| Compound | Symmetry | Method | Heat of formation [eV/atom] |
|---|---|---|---|
| ScMgZn2 | #194 | r²SCAN | -0.3 |